Relaxed structures from a DFT study of these cases:
- Nb in place of one Si atom in the top plane of the Si-terminated ZrSi2(021) surface; axes c < a < b
- Nb in place of one Si atom 0.4 Å below the Si-terminated ZrSi2(021) surface; axes c < a < b
- Nb in place of one Si atom 5.3 Å below the Si-terminated ZrSi2(021) surface; axes c < a < b
- Nb in place of one Si atom 5.6 Å below the Si-terminated ZrSi2(021) surface; axes c < a < b

They can include metastable forms, forms that only their symmetry keeps from distorting, and reference structures, such as a clean host or a free molecule. Many lattices were held, and may come from another functional. Learned potentials proposed many of the starting structures, and made any amorphous part.

A slab (1 Nb, 31 Si and 16 Zr atoms), relaxed in rev-vdW-DF2 with the first 16 atoms held:
48
Lattice="8.4584 0 0 -1.6152 7.2137 0 0 0 25.7" pbc="T T F"
Si 7.926 1.775 5.5
Si 7.119 5.381 5.5
Si 4.59 1.028 5.852
Si 3.782 4.634 5.852
Zr 1.922 0.43 6.544
Zr 1.115 4.037 6.544
Zr 6.049 3.248 6.8
Zr 5.241 6.855 6.8
Si 3.381 2.651 7.493
Si 2.574 6.258 7.493
Si 0.045 1.904 7.844
Si -0.763 5.511 7.844
Si 6.331 1.417 8.789
Si 5.524 5.024 8.789
Si 2.995 0.67 9.141
Si 2.187 4.277 9.141
Zr 0.328 0.073 9.842
Zr -0.479 3.682 9.842
Zr 4.458 2.894 10.139
Zr 3.651 6.499 10.139
Si 1.798 2.298 10.803
Si 0.993 5.905 10.802
Si 6.897 1.549 11.129
Si 6.089 5.152 11.131
Si 4.751 1.068 12.128
Si 3.94 4.672 12.129
Si 1.398 0.318 12.458
Si 0.592 3.923 12.468
Zr 6.393 3.333 13.106
Zr 5.578 6.935 13.099
Zr 2.869 2.53 13.435
Zr 2.056 6.157 13.438
Si 0.199 1.935 14.096
Si -0.613 5.556 14.092
Si 5.389 1.215 14.455
Si 4.571 4.819 14.469
Si 2.404 4.324 15.427
Si 3.278 0.75 15.506
Si 7.44 3.554 15.838
Si 6.612 7.186 15.821
Zr 4.733 2.97 16.414
Zr 3.917 6.567 16.42
Zr 1.297 2.16 16.693
Zr 0.494 5.828 16.683
Si 6.342 5.224 17.315
Si 7.059 1.582 17.356
Si 2.641 4.377 17.8
Nb 3.571 0.816 18.004

A slab (1 Nb, 31 Si and 16 Zr atoms), relaxed in rev-vdW-DF2 with the first 16 atoms held:
48
Lattice="8.4584 0 0 -1.6152 7.2137 0 0 0 25.7" pbc="T T F"
Si 7.926 1.775 5.5
Si 7.119 5.381 5.5
Si 4.59 1.028 5.852
Si 3.782 4.634 5.852
Zr 1.922 0.43 6.544
Zr 1.115 4.037 6.544
Zr 6.049 3.248 6.8
Zr 5.241 6.855 6.8
Si 3.381 2.651 7.493
Si 2.574 6.258 7.493
Si 0.045 1.904 7.844
Si -0.763 5.511 7.844
Si 6.331 1.417 8.789
Si 5.524 5.024 8.789
Si 2.995 0.67 9.141
Si 2.187 4.277 9.141
Zr 0.32 0.069 9.838
Zr -0.487 3.682 9.851
Zr 4.465 2.896 10.139
Zr 3.654 6.503 10.135
Si 1.798 2.292 10.783
Si 0.993 5.901 10.771
Si 6.916 1.548 11.155
Si 6.101 5.147 11.15
Si 4.769 1.067 12.118
Si 3.95 4.684 12.11
Si 1.389 0.309 12.432
Si 0.556 3.925 12.486
Zr 5.575 6.933 13.137
Zr 6.373 3.312 13.178
Zr 2.876 2.558 13.377
Zr 2.043 6.167 13.391
Si 0.317 1.898 14.03
Si -0.618 5.516 14.104
Si 5.23 1.165 14.473
Si 4.486 4.825 14.455
Si 3.064 0.757 15.398
Si 2.31 4.335 15.356
Nb 7.384 1.07 15.996
Si 7.416 3.647 15.97
Zr 4.658 3.004 16.408
Zr 3.63 6.515 16.43
Zr 0.434 5.834 16.645
Zr 1.333 2.311 16.712
Si 6.138 5.612 16.673
Si 2.602 4.405 17.745
Si 3.484 0.872 17.752
Si 0.19 0.094 18.033

A slab (1 Nb, 31 Si and 16 Zr atoms), relaxed in rev-vdW-DF2 with the first 16 atoms held:
48
Lattice="8.4584 0 0 -1.6152 7.2137 0 0 0 25.7" pbc="T T F"
Si 7.926 1.775 5.5
Si 7.119 5.381 5.5
Si 4.59 1.028 5.852
Si 3.782 4.634 5.852
Zr 1.922 0.43 6.544
Zr 1.115 4.037 6.544
Zr 6.049 3.248 6.8
Zr 5.241 6.855 6.8
Si 3.381 2.651 7.493
Si 2.574 6.258 7.493
Si 0.045 1.904 7.844
Si -0.763 5.511 7.844
Si 6.331 1.417 8.789
Si 5.524 5.024 8.789
Si 2.995 0.67 9.141
Si 2.187 4.277 9.141
Zr 0.323 0.074 9.845
Zr -0.48 3.68 9.845
Zr 4.462 2.892 10.139
Zr 3.654 6.502 10.141
Si 1.798 2.295 10.794
Si 0.986 5.915 10.795
Si 6.897 1.56 11.135
Si 6.096 5.143 11.136
Si 4.765 1.071 12.136
Si 3.948 4.668 12.126
Si 0.592 3.918 12.447
Si 1.389 0.308 12.469
Zr 5.565 6.926 13.087
Zr 6.389 3.327 13.156
Zr 2.876 2.542 13.405
Zr 2.058 6.142 13.407
Si 0.206 1.982 14.076
Si -0.609 5.525 14.131
Si 5.369 1.216 14.503
Si 4.552 4.808 14.477
Si 3.189 0.714 15.412
Si 2.364 4.335 15.411
Si 6.644 7.209 15.594
Si 7.349 3.432 16.139
Zr 3.889 6.532 16.421
Zr 4.654 2.983 16.451
Zr 1.285 2.146 16.638
Zr 0.453 5.831 16.702
Si 6.221 5.372 17.447
Si 2.581 4.379 17.747
Si 3.534 0.8 17.758
Nb 7.406 0.778 17.762

A slab (1 Nb, 31 Si and 16 Zr atoms), relaxed in rev-vdW-DF2 with the first 16 atoms held:
48
Lattice="8.4584 0 0 -1.6152 7.2137 0 0 0 25.7" pbc="T T F"
Si 7.926 1.775 5.5
Si 7.119 5.381 5.5
Si 4.59 1.028 5.852
Si 3.782 4.634 5.852
Zr 1.922 0.43 6.544
Zr 1.115 4.037 6.544
Zr 6.049 3.248 6.8
Zr 5.241 6.855 6.8
Si 3.381 2.651 7.493
Si 2.574 6.258 7.493
Si 0.045 1.904 7.844
Si -0.763 5.511 7.844
Si 6.331 1.417 8.789
Si 5.524 5.024 8.789
Si 2.995 0.67 9.141
Si 2.187 4.277 9.141
Zr 0.286 0.072 9.76
Zr -0.52 3.666 9.799
Zr 4.452 2.861 10.185
Zr 3.64 6.527 10.185
Si 1.691 2.467 10.706
Si 0.969 5.704 10.698
Si 6.953 1.542 11.149
Si 6.216 5.202 11.148
Nb 2.301 0.51 12.048
Si 4.136 4.718 12.156
Si 4.872 1.09 12.282
Si 0.638 3.929 12.542
Zr 6.495 3.344 13.144
Zr 5.721 6.968 13.133
Zr 3.023 2.741 13.537
Zr 2.283 6.026 13.541
Si 0.45 1.851 13.992
Si -0.423 5.728 13.998
Si 5.622 1.251 14.614
Si 4.769 4.868 14.579
Si 3.371 0.754 15.378
Si 2.65 4.385 15.603
Si 7.619 3.595 15.766
Si 6.793 7.211 15.835
Zr 4.896 2.983 16.546
Zr 4.086 6.614 16.558
Zr 1.451 2.221 16.68
Zr 0.642 5.822 16.679
Si 7.324 1.669 17.333
Si 6.521 5.209 17.298
Si 3.564 0.8 17.749
Si 2.791 4.415 17.912

A slab (1 Nb, 31 Si and 16 Zr atoms), relaxed in rev-vdW-DF2 with the first 16 atoms held:
48
Lattice="8.4584 0 0 -1.6152 7.2137 0 0 0 25.7" pbc="T T F"
Si 7.926 1.775 5.5
Si 7.119 5.381 5.5
Si 4.59 1.028 5.852
Si 3.782 4.634 5.852
Zr 1.922 0.43 6.544
Zr 1.115 4.037 6.544
Zr 6.049 3.248 6.8
Zr 5.241 6.855 6.8
Si 3.381 2.651 7.493
Si 2.574 6.258 7.493
Si 0.045 1.904 7.844
Si -0.763 5.511 7.844
Si 6.331 1.417 8.789
Si 5.524 5.024 8.789
Si 2.995 0.67 9.141
Si 2.187 4.277 9.141
Zr 0.337 0.086 9.842
Zr -0.484 3.671 9.815
Zr 4.458 2.888 10.115
Zr 3.655 6.505 10.116
Si 1.787 2.203 10.876
Si 0.942 5.994 10.879
Si 6.883 1.521 11.118
Si 6.177 5.2 11.129
Si 4.619 1.038 12.112
Si 4.033 4.693 12.058
Si 0.579 3.926 12.329
Zr 6.284 3.294 13.042
Zr 5.461 6.918 13.08
Nb 1.524 0.332 13.348
Zr 2.892 2.712 13.398
Zr 2.182 6.007 13.4
Si -0.007 2.132 14.034
Si -0.734 5.28 14.048
Si 5.431 1.234 14.498
Si 4.573 4.806 14.489
Si 3.249 0.735 15.318
Si 2.404 4.324 15.461
Si 6.587 7.163 15.706
Si 7.364 3.542 15.826
Zr 3.875 6.564 16.439
Zr 1.254 2.136 16.526
Zr 4.674 2.945 16.457
Zr 0.435 5.813 16.528
Si 7.132 1.533 17.282
Si 6.307 5.258 17.274
Si 3.361 0.754 17.669
Si 2.564 4.368 17.777

A slab (1 Nb, 31 Si and 16 Zr atoms), relaxed in rev-vdW-DF2 with the first 16 atoms held:
48
Lattice="8.4584 0 0 -1.6152 7.2137 0 0 0 25.7" pbc="T T F"
Si 7.926 1.775 5.5
Si 7.119 5.381 5.5
Si 4.59 1.028 5.852
Si 3.782 4.634 5.852
Zr 1.922 0.43 6.544
Zr 1.115 4.037 6.544
Zr 6.049 3.248 6.8
Zr 5.241 6.855 6.8
Si 3.381 2.651 7.493
Si 2.574 6.258 7.493
Si 0.045 1.904 7.844
Si -0.763 5.511 7.844
Si 6.331 1.417 8.789
Si 5.524 5.024 8.789
Si 2.995 0.67 9.141
Si 2.187 4.277 9.141
Zr 0.284 0.081 9.889
Zr -0.512 3.653 9.883
Zr 4.458 2.983 10.075
Zr 3.687 6.418 10.074
Si 1.762 2.31 10.857
Si 0.96 5.878 10.852
Si 6.573 1.473 11.164
Si 6.047 5.14 11.174
Nb 3.987 0.897 11.832
Si 3.894 4.662 12.209
Si 1.293 0.299 12.547
Si 0.45 3.881 12.522
Zr 6.229 3.277 13.162
Zr 5.437 6.909 13.161
Zr 2.682 2.593 13.611
Zr 1.909 6.013 13.605
Si 0.035 1.902 14.165
Si -0.771 5.507 14.161
Si 5.031 1.124 14.332
Si 4.457 4.789 14.599
Si 3.052 0.68 15.559
Si 2.284 4.305 15.608
Si 7.261 3.517 15.881
Si 6.459 7.136 15.867
Zr 4.578 2.885 16.526
Zr 3.758 6.564 16.526
Zr 1.125 2.151 16.775
Zr 0.304 5.744 16.761
Si 6.979 1.556 17.368
Si 6.147 5.167 17.374
Si 3.282 0.73 17.885
Si 2.51 4.356 17.912
